We ran r2SCAN with HSE06 band edges on a phosphorus-site vacancy in gamma-MnP4 (site 4a at 0.29 0.06 0.52) (remark: further charges may be stable) and found that its unpaired-electron count n_unp at a net charge of 0 is 1, its unpaired-electron count n_unp at a net charge of -1 is 0.00, its unpaired-electron count n_unp at a net charge of -2 is 1 and its unpaired-electron count n_unp at a net charge of -3 is 0.00.

We ran r2SCAN with HSE06 band edges on BeKPO4 (No. 33) (remark: only lower bounds) and found that its n-type pinning energy below the conduction band minimum is 1.63 eV.

We ran DFT (r2SCAN) on the (001) facet of Rh2MnSc (No. 123) (terminated by 2 Rh, with ScMn beneath) and found that its WF is 4.23 eV.

When a randomly substituted solid solution of W0.75Ta0.25Se2 (No. 194) is calculated with r2SCAN+rVV10, the average Ta–Se nearest-neighbor distance is 2.57 angstrom and the average W–Se nearest-neighbor distance is 2.54 angstrom.

When the (110) facet of Sn2Ni4Ca (No. 140) (terminated by a half-occupied layer of Ca, with Sn beneath) is calculated with DFT (r2SCAN), the isotropic part of the surface stress tensor (positive for tension) is 0.7 N/m.

When ZnTe (F-43m) is calculated with r2SCAN+rVV10 with HSE06 band edges, the p-type limit of E_F − E_V is -0.61 eV and the n-type pinning energy below the conduction band minimum is 0.52 eV.

When the (10-14) surface of YZnGe (P63/mmc) (ending in Zn over Ge, Ge, Zn and 4 Y) is calculated with DFT (r2SCAN), the WF is 3.95 eV.

We ran DFT (r2SCAN) on the (001) surface of GdGa (Cmcm) (ending in GdGa over GdGa) and found that its out-of-plane displacement of outer gadolinium atoms (positive away from the slab centre) is -0.09 angstrom and its out-of-plane displacement of outer gallium atoms (positive away from the slab centre) is -0.03 angstrom.

We ran r2SCAN+rVV10 on the (101) surface of Ca4BiSbO (I4mm) (ending in half a plane of CaO over Ca, from the bulk band edges) and found that its ionization potential is 2.90 eV.

When Nb2Ca2O7 (No. 227) is calculated with DFT (r2SCAN), the E_hull is 40 meV atom⁻¹, the crystal binding energy relative to isolated atoms is 6.52 eV/atom and the mass per unit volume is 4.42 g/cm³. In the lab, Nb2Ca2O7 (P21) shows a density of 4.39 g/cm³.

When a silicon-site vacancy complexed with carbon at the silicon position in beta-Si3N4 is calculated with PBE0 (remark: C_Si–v_Si(+1) can rearrange into a lower defect; the host may rearrange around C_Si–v_Si(+1); C_Si–v_Si can rearrange into a lower defect; v_Si can rearrange into a lower defect), the binding energy E_b for (C_Si–V_Si)^+1 from C_Si^+1 + V_Si^0 (positive means attraction) is 2.77 eV.

We ran r2SCAN with HSE06 band edges on arsenic at the silicon position in ordered Mg0.5Cd0.5SiP2 (No. 82) (site 2d at 0 0.5 0.75) and found that its unpaired-electron count n_unp at a net charge of +1 is 0.00, its unpaired-electron count n_unp at a net charge of 0 is 1 and its unpaired-electron count n_unp at a net charge of -1 is 0.00.